Calculated properties

Within transition-state theory on optB88-vdW//r²SCAN+rVV10, the reaction MoO2Br* + H2 → MoHO2* + HBr on amorphous WO$_{3}$ with 4.1 OH per nm² (a model of tungsten's native oxide) on which MoO$_{2}$Br$_{2}$ has reacted with a surface O-H* to give O-MoO$_{2}$Br* and HBr (A = 1.46 nm², P = 10 Pa) (remark: not checked against measurements; one patch of a glass that a learned potential made) is found to have a log10 of the site-normalised net rate (s⁻¹) at 150 °C, parallel reactions not considered of -10.1, a log10 of the site-normalised net rate (s⁻¹) at 250 °C, parallel reactions not considered of -7.4, a log10 of the site-normalised net rate (s⁻¹) at 350 °C, parallel reactions not considered of -5.8 and a log10 of the site-normalised net rate (s⁻¹) at 450 °C, parallel reactions not considered of -4.6. Within transition-state theory on rev-vdW-DF2//r²SCAN+rVV10, the reaction Ru(cymene)(chd) → Ru(cymene)* + chd (Ru(cymene)(chd) = (1,3-cyclohexadiene)(p-cymene)ruthenium) on amorphous MoO3 with 4.1 OH per nm² (a model of molybdenum's native oxide) (1.46 nm² cell, gas at 10 Pa) (remark: this method missed its lab check on sticking probabilities; a lower path may exist; an upper limit; from a constrained structure, not a true saddle; its electronic state is in doubt; one patch of a glass that a learned potential made; with estimated vibrations) is found to have a log10 of the site-normalised net rate (s⁻¹) at 150 °C, parallel reactions not considered of -7.5, a log10 of the site-normalised net rate (s⁻¹) at 250 °C, parallel reactions not considered of -4.8, a log10 of the site-normalised net rate (s⁻¹) at 350 °C, parallel reactions not considered of -4.3 and a log10 of the site-normalised net rate (s⁻¹) at 450 °C, parallel reactions not considered of -4.0. The reaction MoF6 → MoF4* + F* + F* at a full inhibitor layer of trimethoxy(propyl)silane (bound by Si(nPr)(OMe)3 → SiC5H13O2* + CH2O* + ½ H2; 2.0 per nm²) on Mo (110), bare (A = 1.54 nm², P = 10 Pa) was studied in transition-state theory on optB88-vdW//r²SCAN+rVV10 (remark: not checked against measurements; from a constrained structure, not a true saddle; the adsorbed precursor is ionized, so this holds only at about one per cell; the inhibitors move aside, over an unknown barrier; the rate leaves out the wait in a deeper state, so may be far too fast; the top may be a constrained point on the way into the layer; with estimated vibrations), where its log10 of the site-normalised net rate (s⁻¹) at 250 °C, parallel reactions not considered equals 4.2, its log10 of the site-normalised net rate (s⁻¹) at 400 °C, parallel reactions not considered equals 4.1 and its log10 of the site-normalised net rate (s⁻¹) at 550 °C, parallel reactions not considered equals 4.1. Within transition-state theory on r²SCAN+rVV10, the reaction HfCl4 → HfCl3* + Cl* at a full inhibitor layer of benzoic acid (bound by PhCOOH → C7H5O2* + ½ H2; 5.4 per nm²) on Cu (111), bare (A = 1.48 nm², P = 10 Pa) (remark: not checked against measurements; an inhibitor lifts off the surface, over an unknown barrier; from a constrained structure, not a true saddle; includes a rearrangement of the surface; the inhibitors move aside, over an unknown barrier; the top may be a constrained point on the way into the layer; with estimated vibrations) is found to have a log10 of the site-normalised net rate (s⁻¹) at 150 °C, parallel reactions not considered of -24.9, a log10 of the site-normalised net rate (s⁻¹) at 250 °C, parallel reactions not considered of -19.9 and a log10 of the site-normalised net rate (s⁻¹) at 350 °C, parallel reactions not considered of -16.5. Within transition-state theory on r²SCAN+rVV10, the reaction O-H* + hexyne → O-(hexyne·H)* (hexyne = 3-hexyne) on amorphous RuO$_{2}$ film on Ru(0001) bearing 3.8 OH/nm² (model of the native oxide on Ru) (A = 1.57 nm², P = 10 Pa) (remark: this method missed its lab check on sticking probabilities; a structure isn't fully relaxed; one patch of a glass that a learned potential made; other bonds change too; the path was followed in a higher electronic state; the product can fall back, so it assumes a further step that takes 1 s; with estimated vibrations) is found to have a log10 of the site-normalised net rate (s⁻¹) at 150 °C, parallel reactions not considered of -4.2, a log10 of the site-normalised net rate (s⁻¹) at 250 °C, parallel reactions not considered of -2.6, a log10 of the site-normalised net rate (s⁻¹) at 350 °C, parallel reactions not considered of -2.5 and a log10 of the site-normalised net rate (s⁻¹) at 450 °C, parallel reactions not considered of -3.9. The reaction Ru(PhEt)(Et-chd) → Ru(PhEt)* + Et-chd (Ru(PhEt)(Et-chd) = (1-ethyl-1,4-cyclohexadiene)(ethylbenzene)ruthenium) at a full inhibitor layer of (dimethylamino)trimethylsilane (bound by SiMe3(NMe2) + H* → SiC3H9* + C2H7N; 2.8 per nm²) on amorphous SiO2 with 4.1 OH per nm² (1.45 nm² cell, gas at 10 Pa) was studied in transition-state theory on optB88-vdW//r²SCAN+rVV10 (remark: not checked against measurements; a higher saddle may lie on the way; crowded by its periodic images; from a constrained structure, not a true saddle; one patch of a glass that a learned potential made; other bonds change too; the constraint may raise the top; the slab has a lower form; the true top may be higher; with estimated vibrations), where its log10 of the site-normalised net rate (s⁻¹) at 150 °C, parallel reactions not considered equals -38.3, its log10 of the site-normalised net rate (s⁻¹) at 250 °C, parallel reactions not considered equals -31.4 and its log10 of the site-normalised net rate (s⁻¹) at 350 °C, parallel reactions not considered equals -26.7. The reaction Ru(dmbd)(CO)3 → RuC9H10O3* (in which its C bonds to the surface's O; Ru(dmbd)(CO)3 = tricarbonyl(2,3-dimethylbutadiene)ruthenium) on clean amorphous Al$_{2}$O$_{3}$ (A = 1.11 nm², P = 10 Pa) was studied in transition-state theory on r²SCAN+rVV10 (remark: this method missed its lab check on sticking probabilities; one patch of a glass that a learned potential made; the product can fall back, so it assumes a further step that takes 1 s), where its log10 of the site-normalised net rate (s⁻¹) at 150 °C, parallel reactions not considered equals -0.8, its log10 of the site-normalised net rate (s⁻¹) at 250 °C, parallel reactions not considered equals -3.7, its log10 of the site-normalised net rate (s⁻¹) at 350 °C, parallel reactions not considered equals -5.7 and its log10 of the site-normalised net rate (s⁻¹) at 450 °C, parallel reactions not considered equals -7.1. The reaction [C4H9S]* + Hf(NMe2)4 → NMe2* + [C4H9S]Hf(NMe2)3 (Hf(NMe2)4 = tetrakis(dimethylamido)hafnium) at a full inhibitor layer of butanethiol (bound by BuSH → C4H9S* + H*; 2.5 per nm²) on bare TiC(100) slab (A = 1.21 nm², P = 10 Pa) was studied in transition-state theory on rev-vdW-DF2//r²SCAN+rVV10 (remark: not checked against measurements; from a constrained structure, not a true saddle; the separated products may be too high; the true top may be higher; with estimated vibrations), where its log10 of the site-normalised net rate (s⁻¹) at 150 °C, parallel reactions not considered equals -12.1, its log10 of the site-normalised net rate (s⁻¹) at 250 °C, parallel reactions not considered equals -10.8 and its log10 of the site-normalised net rate (s⁻¹) at 350 °C, parallel reactions not considered equals -10.0. The reaction [C4H9S]* + AlH3(NMe3) → H* + [C4H9S]AlH2(NMe3) (AlH3(NMe3) = trihydrido(trimethylamine)aluminium) at a full inhibitor layer of butanethiol (bound by BuSH → C4H9S* + ½ H2; 5.6 per nm²), less one molecule per cell, on bare TiN(100) (1.78 nm² cell, gas at 10 Pa) was studied in transition-state theory on optB88-vdW//r²SCAN+rVV10 (remark: not checked against measurements; from a constrained structure, not a true saddle; its electronic state is in doubt; the products lie above the transition state; the reference layer relaxed to a lower form; the separated products may be too high; the top may be a constrained point on the way into the layer; with estimated vibrations), where its log10 of the site-normalised net rate (s⁻¹) at 150 °C, parallel reactions not considered equals -7.2, its log10 of the site-normalised net rate (s⁻¹) at 250 °C, parallel reactions not considered equals -4.6 and its log10 of the site-normalised net rate (s⁻¹) at 350 °C, parallel reactions not considered equals -3.0. The reaction O-[C3H9Si]* + Hf(NMe2)4 → O-Hf(NMe2)3* + [C3H9Si]NMe2 (Hf(NMe2)4 = tetrakis(dimethylamido)hafnium) at a full inhibitor layer of (dimethylamino)trimethylsilane (bound by SiMe3(NMe2) + H* → SiC3H9* + C2H7N; 2.8 per nm²), less one molecule per cell, on hydroxylated (0001) surface of wurtzite ZnO with 5.6 bridging OH groups per nm² (A = 1.44 nm², P = 10 Pa) was studied in transition-state theory on optB88-vdW//r²SCAN+rVV10 (remark: not checked against measurements; an unconfirmed saddle; the polar slab has an unscreened field; with estimated vibrations), where its log10 of the site-normalised net rate (s⁻¹) at 150 °C, parallel reactions not considered equals -5.2, its log10 of the site-normalised net rate (s⁻¹) at 250 °C, parallel reactions not considered equals -5.3 and its log10 of the site-normalised net rate (s⁻¹) at 350 °C, parallel reactions not considered equals -5.6. Within transition-state theory on ωB97M-V//r²SCAN+rVV10, the reaction [C6H6N]* + Hf(OiPr)4 → OiPr* + [C6H6N]Hf(OiPr)3 (Hf(OiPr)4 = tetraisopropoxohafnium) at a full inhibitor layer of aniline (bound by aniline + OH* → C6H6N* + H2O; 4.2 per nm²), less one molecule per cell, on amorphous HfO2 with 6.7 OH per nm² (1.19 nm² cell, gas at 10 Pa) (remark: not checked against measurements; crowded by its periodic images; from a constrained structure, not a true saddle; in the adsorbed product the ligand only bridges to the surface; one patch of a glass that a learned potential made; the separated products may be too high; with estimated vibrations) is found to have a log10 of the site-normalised net rate (s⁻¹) at 150 °C, parallel reactions not considered of -0.3, a log10 of the site-normalised net rate (s⁻¹) at 250 °C, parallel reactions not considered of -0.1 and a log10 of the site-normalised net rate (s⁻¹) at 350 °C, parallel reactions not considered of -0.9. Within transition-state theory on optB88-vdW//r²SCAN+rVV10, the reaction Ru(tmm)(CO)3 → C7H5O3Ru* + H* (by C-H scission; Ru(tmm)(CO)3 = tricarbonyl(trimethylenemethane)ruthenium) at a full inhibitor layer of pyridine (bound by pyridine → C5H4N* + ½ H2; 4.2 per nm²), less one molecule per cell, on Pt (111), bare (A = 1.67 nm², P = 10 Pa) (remark: not checked against measurements; from a constrained structure, not a true saddle; the inhibitors move aside, over an unknown barrier; the rate leaves out the wait in a deeper state, so may be far too fast; the top may be a constrained point on the way into the layer; with estimated vibrations) is found to have a log10 of the site-normalised net rate (s⁻¹) at 150 °C, parallel reactions not considered of -8.0, a log10 of the site-normalised net rate (s⁻¹) at 250 °C, parallel reactions not considered of -6.8 and a log10 of the site-normalised net rate (s⁻¹) at 350 °C, parallel reactions not considered of -5.9. The reaction Ru(EtCp)2 → C14H17Ru* + H* (by C-H scission; Ru(EtCp)2 = bis(ethylcyclopentadienyl)ruthenium) at a full inhibitor layer of butylsilane (bound by SiH3(nBu) → SiC4H10* + H2; 6.3 per nm²), less one molecule per cell, on Ru (0001), bare (A = 1.57 nm², P = 10 Pa) was studied in transition-state theory on r²SCAN+rVV10 (remark: not checked against measurements; from a constrained structure, not a true saddle; the final products' energy is unknown; the reference layer relaxed to a lower form; with estimated vibrations), where its log10 of the site-normalised net rate (s⁻¹) at 150 °C, parallel reactions not considered equals -48.2, its log10 of the site-normalised net rate (s⁻¹) at 250 °C, parallel reactions not considered equals -39.3 and its log10 of the site-normalised net rate (s⁻¹) at 350 °C, parallel reactions not considered equals -33.2. The reaction Mo(cht)(CO)2* + H2 → Mo(cht)(CO)(H2)* + CO on β-Si3N4(0001) with 6.0 OH and 6.0 NH per nm², carrying the product of Mo(cht)(CO)3 → Mo(cht)(CO)2* + CO (A = 1.50 nm², P = 10 Pa) was studied in transition-state theory on r²SCAN+rVV10 (remark: not checked against measurements; a lower path may exist; the precursor's own reaction is doubtful; the slab has a lower form), where its log10 of the site-normalised net rate (s⁻¹) at 150 °C, parallel reactions not considered equals -15.9, its log10 of the site-normalised net rate (s⁻¹) at 250 °C, parallel reactions not considered equals -12.3, its log10 of the site-normalised net rate (s⁻¹) at 350 °C, parallel reactions not considered equals -9.9 and its log10 of the site-normalised net rate (s⁻¹) at 450 °C, parallel reactions not considered equals -8.1. Within transition-state theory on HSE06-D3(BJ)//r²SCAN+rVV10, the reaction MoOF3* + H2 → MoHF3(OH)* on wurtzite CoO(0001) with 5.7 bridging OH per nm² (a model of cobalt's native oxide), carrying the product of MoOF4 → MoOF3* + F* (A = 1.40 nm², P = 10 Pa) (remark: not checked against measurements; its electronic state is in doubt; the precursor's own reaction is doubtful; the product can fall back, so it assumes a further step that takes 1 s; with estimated vibrations) is found to have a log10 of the site-normalised net rate (s⁻¹) at 150 °C, parallel reactions not considered of -24.1, a log10 of the site-normalised net rate (s⁻¹) at 250 °C, parallel reactions not considered of -21.6, a log10 of the site-normalised net rate (s⁻¹) at 350 °C, parallel reactions not considered of -19.8 and a log10 of the site-normalised net rate (s⁻¹) at 450 °C, parallel reactions not considered of -18.6. The reaction [C6H5N]H* + Mo(NtBu)2(NMe2)2 → [C6H5N]Mo(NtBu)2(NMe2)* + HNMe2 (Mo(NtBu)2(NMe2)2 = bis(tert-butylimido)bis(dimethylamido)molybdenum) at a full inhibitor layer of aniline (bound by aniline → C6H6N* + ½ H2; 2.7 per nm²) on W (110), bare (A = 1.48 nm², P = 10 Pa) was studied in transition-state theory on optB88-vdW//r²SCAN+rVV10 (remark: not checked against measurements; from a constrained structure, not a true saddle; with estimated vibrations), where its log10 of the site-normalised net rate (s⁻¹) at 150 °C, parallel reactions not considered equals -6.8, its log10 of the site-normalised net rate (s⁻¹) at 250 °C, parallel reactions not considered equals -6.8 and its log10 of the site-normalised net rate (s⁻¹) at 350 °C, parallel reactions not considered equals -6.7. Within transition-state theory on r²SCAN+rVV10, the reaction Ru(PhEt)(Et-chd) → Ru(Et-chd)* + PhEt* (Ru(PhEt)(Et-chd) = (1-ethyl-1,4-cyclohexadiene)(ethylbenzene)ruthenium) on bare Co(0001) (1.47 nm² cell, gas at 10 Pa) (remark: this method missed its lab check on sticking probabilities; crowded by its periodic images; from a constrained structure, not a true saddle; the adsorbed molecule has a nearly broken bond; with estimated vibrations) is found to have a log10 of the site-normalised net rate (s⁻¹) at 150 °C, parallel reactions not considered of 4.2, a log10 of the site-normalised net rate (s⁻¹) at 250 °C, parallel reactions not considered of 4.1, a log10 of the site-normalised net rate (s⁻¹) at 350 °C, parallel reactions not considered of 4.1 and a log10 of the site-normalised net rate (s⁻¹) at 450 °C, parallel reactions not considered of 4.0. The reaction O-H* + SiMe3(NMe2) → O-SiMe3* + HNMe2 (SiMe3(NMe2) = (dimethylamino)trimethylsilane) on a-Ta$_{2}$O$_{5}$ with an OH site density of 4.7 sites/nm² (A = 1.27 nm², P = 10 Pa) was studied in transition-state theory on ωB97M-V//r²SCAN+rVV10 (remark: r2SCAN+rVV10 missed its lab check on sticking probabilities; a lower path may exist; one patch of a glass that a learned potential made; the slab has a lower form), where its log10 of the site-normalised net rate (s⁻¹) at 150 °C, parallel reactions not considered equals 3.7, its log10 of the site-normalised net rate (s⁻¹) at 250 °C, parallel reactions not considered equals 2.9, its log10 of the site-normalised net rate (s⁻¹) at 350 °C, parallel reactions not considered equals 1.9 and its log10 of the site-normalised net rate (s⁻¹) at 450 °C, parallel reactions not considered equals 1.3. Within transition-state theory on r²SCAN+rVV10, the reaction Ru(dmbd)(CO)3 → Ru(dmbd)(CO)2* + CO (Ru(dmbd)(CO)3 = tricarbonyl(2,3-dimethylbutadiene)ruthenium) on a-Si$_{2}$N$_{2}$O with mixed termination (1.7 NH$_{2}$ + 3.4 OH + 3.4 NH per nm²) (A = 1.18 nm², P = 10 Pa) (remark: this method missed its lab check on sticking probabilities; its edge-sharing tetrahedra may be unusually reactive; one patch of a glass that a learned potential made; the slab has a lower form) is found to have a log10 of the site-normalised net rate (s⁻¹) at 150 °C, parallel reactions not considered of -12.4, a log10 of the site-normalised net rate (s⁻¹) at 250 °C, parallel reactions not considered of -10.3, a log10 of the site-normalised net rate (s⁻¹) at 350 °C, parallel reactions not considered of -8.9 and a log10 of the site-normalised net rate (s⁻¹) at 450 °C, parallel reactions not considered of -7.9. Within transition-state theory on r²SCAN+rVV10, the reaction C4H9S* + H2 → BuSH + H* at a full inhibitor layer of butanethiol (bound by BuSH → C4H9S* + H*; 5.1 per nm²) on clean C54-TiSi$_{2}$(001) surface (A = 1.57 nm², P = 10 Pa) (remark: this method missed its lab check on layers' densities and losses; a higher saddle may lie on the way; the loss may only thin the layer; the slab has a lower form) is found to have a log10 of the site-normalised net rate (s⁻¹) at 150 °C, parallel reactions not considered of -13.2, a log10 of the site-normalised net rate (s⁻¹) at 250 °C, parallel reactions not considered of -9.1, a log10 of the site-normalised net rate (s⁻¹) at 350 °C, parallel reactions not considered of -6.3 and a log10 of the site-normalised net rate (s⁻¹) at 450 °C, parallel reactions not considered of -4.4. Within transition-state theory on HSE06-D3(BJ)//r²SCAN+rVV10, the reaction Ru(chd)(CO)2* + H2 → Ru(chd)(CO)2(H2) (which leaves the surface) on hydroxylated monoclinic ZrO2(-111), with 4.5 bridging OH per nm², carrying the product of Ru(chd)(CO)3 → Ru(chd)(CO)2* + CO (A = 1.33 nm², P = 10 Pa) (remark: not checked against measurements) is found to have a log10 of the site-normalised net rate (s⁻¹) at 150 °C, parallel reactions not considered of -4.6, a log10 of the site-normalised net rate (s⁻¹) at 250 °C, parallel reactions not considered of -2.9, a log10 of the site-normalised net rate (s⁻¹) at 350 °C, parallel reactions not considered of -1.7 and a log10 of the site-normalised net rate (s⁻¹) at 450 °C, parallel reactions not considered of -0.9.